Q: What does PBEsol give for adsorbed atomic P on the (110) surface of Mo [Im-3m] (unreconstructed, with the step along [1-11], on the vicinal (5 4 -1) surface with terraces 11.5 Å wide, one P per 8.1 Å of step, with P in the terrace's middle, bonded to 4 Mo of the terrace) (remark: converged only to about 0.04 eV)?
A: The change in the work function from the clean surface's is 0.11 eV.

Q: What does PBEsol give for adsorbed atomic N on the (111) surface of Rh [Fm-3m] (unreconstructed, with the B step (close-packed, with a triangular microfacet), on the vicinal (332) surface with terraces 12.3 Å wide, one N per 8.0 Å of step, with N in the terrace's middle, in an hcp hollow, bonded to 3 Rh of the terrace) (remark: converged only to about 0.04 eV)?
A: The change in the work function from the clean surface's is 0.07 eV.

Q: What does PBEsol give for atomic boron adsorbed on the (100) surface of Cu [Fm-3m, cubic] (unreconstructed, with the step along [011], on the vicinal (9 -1 1) surface with terraces 11.4 Å wide, one B per 7.6 Å of step, with B in the terrace's middle, bonded to 4 Cu of the terrace and 1 Cu beneath the surface) (remark: converged only to about 0.04 eV)?
A: The change in the work function from the clean surface's is 0.15 eV.